| Compound | Space group | Case | Method | Surface energy [J/m2] |
|---|---|---|---|---|
| Sr2P | R-3m | (10-11) surface, 11.2 Å film | r2SCAN | 0.50 |
| trigonal BaYPd2Ga2 | P-3m1, No. 164 | (11-20) slab, 4.5 Å film | r2SCAN | 1.00 |